Calculated properties

With DFT-r2SCAN, we obtain for Y5Ir19Si12 (P-62m, No. 189) a plasma frequency of 2.03 eV, a rms Fermi velocity of 3.12 ×10⁵ m/s, a resistivity times mean free path of 38.8 ×10⁻¹⁶ Ω m², a lowest plasma frequency of 1.39 eV, a highest plasma frequency of 2.92 eV and a resistivity times mean free path along best axis of 18.6 ×10⁻¹⁶ Ω m².
With DFT-r2SCAN, we obtain for Cr2Zn2Al7 (C2/m, No. 12) a plasma frequency of 2.38 eV, a rms Fermi velocity of 2.93 ×10⁵ m/s, a resistivity times mean free path of 28.2 ×10⁻¹⁶ Ω m², a lowest plasma frequency of 2.16 eV, a highest plasma frequency of 2.60 eV and a resistivity times mean free path along best axis of 24.5 ×10⁻¹⁶ Ω m².